Computed values

TeS2 (space group P-3m1) was studied in HSE06+D3(BJ), where its computed smallest valence-to-conduction band gap at the same k-point equals 0.708 eV and its relative energy E_rel (reference: P212121 structure) equals -51.35 meV per atom.

Cu2ZrO3 (space group P2_1/m, monoclinic) was studied in DD-RSH-CAM, where its computed energy gap equals 3.52 eV.

Cd2Pb2SeTe3 (space group Amm2, orthorhombic) was studied in HSE, where its computed smallest valence-to-conduction band gap at the same k-point equals 1.535 eV and its median of the optical transition energies equals 4.211 eV.

Nb4W2CoCu (space group R-3m, rhombohedral) was studied in HISS, where its net spin moment equals 0.18 μB/atom.

Within GGA-PBEsol, ZnGaAlS4 (space group I-4, tetragonal) is found to have an electron effective mass m* of 0.25 m_0.

Within r²SCAN, 21H-SiC (space group P3m1) (-2% biaxial strain in the (0001) plane) is found to have an electron effective mass m* of 0.50 m_0. In experiments on unstrained SiC (α, P63mc), the electron mass is 0.6 m_e (averaged effective mass).

Within r²SCAN, WCo2 (space group Fd-3m, cubic) is found to have a bulk modulus K of 234 GPa.

Within GGA-PBEsol, LiAgC2 (space group P-6m2, hexagonal) ((0001)-plane biaxial strain: -1.5%) is found to have a hole effective mass (harmonic mean over directions) of 1.246 m_0, a ΔE vs. the undeformed cell of 2.317 meV per atom and a mean biaxial stress (tension positive) of -0.928 GPa.

Within GGA-PBEsol, cesium hexafluoroaluminate (space group I4/m, tetragonal) is found to have an enthalpy of formation of -3.16 eV per atom.

Within r²SCAN, MnCo3Pd (space group Imm2, orthorhombic) is found to have a density of states N(E) averaged over approximately EF ± 0.2 eV of 0.776 states/eV per atom, a spin polarisation of the electronic states near the Fermi level of -59.10 % and a highest spin magnetic moment among all atomic sites of 3.248 μB.

Within LDA, AgSnZnMnSe4 (space group C2) (spins up-up-down) is found to have a density of states N(E) averaged over approximately EF ± 0.4 eV of 0.308 states/eV per atom, a spin polarisation of the electronic states near the Fermi level of -1.72 %, a highest spin magnetic moment among all atomic sites of 3.712 μB and an energy difference ΔE with respect to the FM-initialised solution of 68.36 meV per Mn atom.

Within HSE06+D3, Ga5Al3TeSe7 (space group P3m1) (at 3 GPa) is found to have a lattice constant a of 3.730 Å, a c of 31.24 Å, a ρ of 4.898 g/cc, a mean nearest-neighbour distance of 2.439 Å, a shortest Se–neighbor distance in the first coordination shell of 2.426 Å and a longest Se–X distance (X = first-shell neighbor) of 2.441 Å.

Within GGA-PBEsol, Ga3N2P (space group R3, rhombohedral) is found to have a mean atomic volume of 14.0 Å³/atom.

BaBiLiSSe2 (space group Cmcm) was studied in AM05 (remark: doubtful: it includes the strain energy of another functional's geometry), where its enthalpy of formation equals -1.28 eV per atom.

Au6InSn (space group Cmmm, orthorhombic) was studied in optB88-vdW (remark: doubtful: it includes the strain energy of another functional's geometry), where its enthalpy of formation equals -0.07 eV per atom.

Within GGA-PBEsol, a sheet of ordered W0.5Mo0.5O3 (+0.8% in-plane biaxial strain) is found to have an electron effective mass m* of 0.53 m_0.